Simulation summary

underdense amorphous InGaZnO4 of density 4.75 g/cm³, Ga atom (bonded to 4 O; 3.87 Å from the defect) at interstitial H (charge -1; as a hydroxyl; nearest metals Zn at 2.3 Å, Ga at 2.3 Å, In at 2.6 Å, In at 2.8 Å and In at 2.8 Å) / r²SCAN (remark: not checked against measurements; a learned potential made the glass; it may ionize in a larger cell; metals trap two of the electrons, and in HSE06 such forms are almost never as stable as charge +1; includes a lasting rearrangement of the glass; without the cell's charged background, about 0.2 eV higher per unit of positive charge; with the core hole its sign may differ) / initial-state Ga 1s binding energy relative to the average for gallium in the defect-free film 0.43 eV / initial-state ΔBE(Ga 1s) vs. the same atom without the defect -0.16 eV